| Formula | Case | Functional | Remark | Enthalpy at 298 K relative to the separated reactants [kJ/mol] |
|---|---|---|---|---|
| the reactant complex of the gas-phase protolysis Ti(CH3CH(CH3)O)4 + HCl → Ti(CH3CH(CH3)O)3Cl + CH3CH(CH3)OH | singlet | r2SCAN-D4//ωB97X-D3(BJ) | not checked against measurements | -40.9 |
| intermediate of the gas-phase protolysis Co(EtCp)2 + HCl → Co(EtCp)Cl + EtCpH | doublet, whose only reacting bonds are the old Co-C and the new H-C; EtCpH: 1-ethylcyclopentadiene | PW6B95-D3(BJ)//ωB97X-D3(BJ) | not checked against measurements | 74.4 |
| reactant-complex minimum on the gas-phase potential energy surface for the oxidative addition RuH$_{2}$(PF$_{3}$)$_{3}$ + SiH$_{2}$Cl$_{2}$ → RuH$_{2}$(SiH$_{2}$Cl)Cl(PF$_{3}$)$_{3}$ | multiplicity = 1 | ωB97M-V//ωB97X-D3(BJ) | not checked against measurements | -118.6 |
| gas-phase adduct of Si(CH$_{3}$)$_{2}$(OH)$_{2}$ with H$_{2}$O preceding protonolysis to Si(CH$_{3}$)(OH)$_{3}$ and CH$_{4}$ | multiplicity = 1 | PBE0-D3(BJ)//ωB97X-D3(BJ) | not checked against measurements | -26.9 |
| Ta(CH$_{3}$O)$_{4}$(CH$_{3}$)···Al(CH$_{3}$O)(CH$_{3}$)$_{2}$ product complex formed by gas-phase ligand exchange between Ta(CH$_{3}$O)$_{5}$ and Al(CH$_{3}$)$_{3}$ | multiplicity = 1 | PW6B95-D3(BJ)//ωB97X-D3(BJ) | not checked against measurements | -184.0 |
| intermediate formed when Ti(CH$_{3}$)Cl$_{3}$ undergoes gas-phase ligand exchange with AlH(CH$_{3}$)$_{2}$ to yield TiHCl$_{3}$ and Al(CH$_{3}$)$_{3}$ | singlet spin state, old bonds retained alongside the new | PBE0-D3(BJ)//ωB97X-D3(BJ) | not checked against measurements | -57.9 |
| product complex of the gas-phase ligand exchange VCl$_{4}$ + Al(N(CH$_{3}$)$_{2}$)3 → V(N(CH$_{3}$)$_{2}$)Cl$_{3}$ + Al(N(CH$_{3}$)$_{2}$)2Cl | doublet spin state | PBE0-D3(BJ)//ωB97X-D3(BJ) | not checked against measurements | -251.1 |
| reactant complex of the gas-phase abstraction Ir(acac)(CO)2 + F → Ir(CH3C(O)CHC(CH2)O)(CO)2 + HF | doublet; acac: acetylacetonate | PBE0-D3(BJ)//ωB97X-D3(BJ) | not checked against measurements | -198.3 |
| reactant complex of the gas-phase protolysis Rh(C2H4)2Cp + HBr → Rh(C2H4)2Br + CpH | multiplicity = 1 | PBE0-D3(BJ)//ωB97X-D3(BJ) | not checked against measurements | -32.9 |
| an intermediate of the gas-phase ligand exchange ScCp2Cl + Zn(C2H5)2 → Sc(C2H5)Cp2 + Zn(C2H5)Cl | singlet, with both the old and the new bonds, off the path | PW6B95-D3(BJ)//ωB97X-D3(BJ) | not checked against measurements | -81.5 |
| reactant-complex minimum on the gas-phase potential energy surface for the oxidative addition MoBr$_{4}$ + CH$_{3}$OH → MoH(CH$_{3}$O)Br$_{4}$ | multiplicity = 3 | r2SCAN-D4//ωB97X-D3(BJ) | not checked against measurements | -63.6 |
| product complex of the gas-phase oxygen transfer IrCl(CO)2 + N2O → IrOCl(CO)2 + N2 | multiplicity = 1 | PW6B95-D3(BJ)//ωB97X-D3(BJ) | not checked against measurements; strong spin-orbit coupling is left out | -50.0 |